Simulation summary

1. Y3PdIn5 (P-62m): MACE-MPA-0 (machine-learned potential) elastic constant C44 46.97 GPa, Poisson's ratio (Hill average) 0.276, longitudinal speed of sound in a polycrystal 3.807 km/s, transverse speed of sound in a polycrystal 2.118 km/s, elastic Debye temperature 241.6 K